CoPtNi3 (R3m), (11-20) surface, 5.1 Å film by HSEsol → calculated VBM–CBM gap 0.00 eV
AuGaZr (F4̄3m, no. 216) by HISS+SOC → calculated VBM–CBM gap 0.80 eV
AgAuSc, (100)-oriented slab, thickness ~9 Å, Cu replacing the outermost Ag atoms by GGA-PBEsol → calculated VBM–CBM gap 0.00 eV
GaS₂Se₄Y₃ (P1, no. 1) by optB86b-vdW → calculated VBM–CBM gap 1.59 eV
Ge₂NiPd (0 1 0) surface (P2₁/m, no. 11), film thickness 3.5 Å by HISS → calculated VBM–CBM gap 0.00 eV
Rb2CdSn (Cmcm) by HSE → calculated VBM–CBM gap 0.48 eV
AlPd₅Zn₄ (1 1 0) surface (P4/mmm, no. 123), film thickness 6.6 Å by BEEF-vdW → calculated VBM–CBM gap 0.00 eV
Au₅SnY₆ (0 1 0) surface (Cmmm, no. 65), film thickness 22.8 Å by LDA → calculated VBM–CBM gap 0.00 eV
PbSe₂ (1 1 0) surface (Pa3̄, no. 205), film thickness 10.1 Å by HSE → calculated VBM–CBM gap 1.56 eV
Ca2YAg (P4mm), (110) surface, 7.7 Å film by HSE → calculated VBM–CBM gap 0.00 eV
Co₆Sn₆Ti (101̄1) surface (P6/mmm, no. 191), film thickness 12.0 Å by r²SCAN → calculated VBM–CBM gap 0.00 eV
Y2Cu2Ga (Cmmm) by optPBE-vdW → calculated VBM–CBM gap 0.00 eV
FrK2H3 (P-3m1) by HSE → calculated VBM–CBM gap 3.35 eV
BaCaLaNbO₆ (Cm, no. 8) by HSE → calculated VBM–CBM gap 4.98 eV
Fr₂MgSSe (Ima2, no. 46) by MS-PBEl → calculated VBM–CBM gap 2.55 eV
C₄NZr₈ (R3̄m, no. 166) by GGA-PBEsol → calculated VBM–CBM gap 0.00 eV
PRuSe (0 1 0) surface (P2₁/c, no. 14), film thickness 8.9 Å by r2SCAN+D3(BJ)-ATM → calculated VBM–CBM gap 0.00 eV
As₂B₂GaSb (1 0 0) surface (Imm2, no. 44), film thickness 5.3 Å by HSE (remark: doubtful) → calculated VBM–CBM gap 0.25 eV
MgCdZn3Te5 (R3m) by HSE12s → calculated VBM–CBM gap 1.98 eV
La₂RuSi (R3m, no. 160) by r²SCAN → calculated VBM–CBM gap 0.00 eV
C₃Si₂W (1 0 0) surface (I4̄m2, no. 119), film thickness 7.8 Å by HSE → calculated VBM–CBM gap 0.00 eV
Ta (Fd3̄m, no. 227) by r2SCAN+SOC → calculated VBM–CBM gap 0.00 eV [experiment: Ta (phase not stated): band gap = 0 eV (a metal, no gap)]
ordered Na₀.₅Li₀.₅CaInF₆ (P3, no. 143) by HSE → calculated VBM–CBM gap 6.74 eV
Cd₂GaLiTe₄ (I4̄2m, no. 121) by r²SCAN → calculated VBM–CBM gap 1.72 eV
LuS₂TeY (C2, no. 5) by HLE17 → calculated VBM–CBM gap 2.35 eV
ordered Cd₀.₂Hg₀.₆Zn₀.₂Te (112̄0) surface (R3m, no. 160), film thickness 6.8 Å by HSE → calculated VBM–CBM gap 1.71 eV
NiOsSi₄Y₂ (Pm, no. 6) by HSE → calculated VBM–CBM gap 0.00 eV
Ca₂P₃Pd₂Pt₂ (I4̄m2, no. 119) by optB88-vdW → calculated VBM–CBM gap 0.00 eV
PtGaGe (F-43m), (110) surface, 10.5 Å film by HSE12s+SOC → calculated VBM–CBM gap 0.00 eV
LiC₂HO₂ (0 1 0) surface (P1̄, no. 2), film thickness 4.7 Å by HSE06@PBE → calculated VBM–CBM gap 4.29 eV
BaO₈TiV₂ (1 1 0) surface (C2/m, no. 12), film thickness 14.1 Å by HSE → calculated VBM–CBM gap 2.29 eV
Ir₈Mo (1 0 0) surface (I4/mmm, no. 139), film thickness 16.3 Å by HSE → calculated VBM–CBM gap 0.00 eV